Simulation summary

According to HSE06 hybrid DFT, Si-site Al in Zr₅Sn₃Si (zirconium tin silicide) (space group P6₃/mcm) (1 in 4) has a DOS within ~0.4 eV of E_F of 0.476 states/eV per atom.
According to r2SCAN meta-GGA, a neutral missing La atom (next to 3 S and 3 Se) in La₈AsSe₄S₃ (space group R-3m) (32-atom cell) has a DOS within ~0.4 eV of E_F of 0.476 states/eV per atom.